[r2SCAN on r2SCAN+rVV10 geometries] isolated slab with 6 metal-atom layers built from bulk ferroelectric Pca21 HfO₂ in the (010) orientation, polar axis c, 2×1 cell, bare, doped with 2 La for Hf and 1 O vacancy per 53 Å² cell, dopants in the second cation layer at the face with the higher vacuum level before doping (remark: the same calculation in r2SCAN+rVV10 missed its lab check; includes the doped film's leaving its phase with the dopants in the middle): segregation energy from the film's middle (negative if favorable) = -0.052 eV per La
[r2SCAN on r2SCAN+rVV10 geometries] isolated slab with 6 metal-atom layers built from bulk ferroelectric Pca21 ZrO₂ in the (001) orientation, polar axis c, 1×2 cell, with 2 × (OH⁻ added on the positive face and H⁺ added on the negative face), doped with 2 La for Zr and 1 O vacancy per 53 Å² cell, dopants in the outermost cation layer at the polarization's negative face (remark: the same calculation in r2SCAN+rVV10 missed its lab check; the doped film is only metastable with the dopants in the middle; includes a rearrangement of a face with the dopants in the middle): segregation energy from the film's middle (negative if favorable) = -0.821 eV per La
[r2SCAN+rVV10] unsupported 6-cation-layer Hf₀.₅Zr₀.₅O₂ (101) slab cleaved from the tetragonal P42/nmc phase, indexed on a 3.6 × 3.6 × 5.2 Å cell, Hf and Zr in alternate planes, 1×2 cell, bare, doped with 2 La for Hf and 1 O vacancy per 90 Å² cell, dopants in the second cation layer at the face with the lower vacuum level before doping (remark: this method missed its lab check; the doped film is only metastable with the dopants in the middle): segregation energy from the film's middle (negative if favorable) = -0.609 eV per La